Simulation summary

- Ag (Fm-3m), interstitial N diffusion: PBEsol on rescaled r2SCAN geometries (remark: the same calculation in r2SCAN missed its lab check on diffusivities) migration barrier for 3D diffusion without ZPE correction 0.62 eV, ZPE-corrected 3D migration barrier (ZPE from r2SCAN) 0.62 eV
- W (Pm-3n), interstitial C diffusion: PBEsol on rescaled r2SCAN geometries (remark: the same calculation in r2SCAN missed its lab check on diffusivities) migration barrier for 3D diffusion without ZPE correction 0.80 eV, ZPE-corrected 3D migration barrier (ZPE from r2SCAN) 0.78 eV
- ZrSi2 (zirconium silicide) (Cmcm), interstitial S diffusion, at rest S takes a site of Si and pushes that atom out: r2SCAN+rVV10 on rescaled r2SCAN geometries (remark: not checked against measurements) migration barrier for 3D diffusion without ZPE correction 2.32 eV, ZPE-corrected 3D migration barrier (ZPE from r2SCAN) 2.33 eV
- intermetallic TiAl3 (I4/mmm), interstitial He diffusion: PBEsol on rescaled r2SCAN geometries (remark: not checked against measurements) migration barrier for 3D diffusion without ZPE correction 0.89 eV, ZPE-corrected 3D migration barrier (ZPE from r2SCAN) 0.83 eV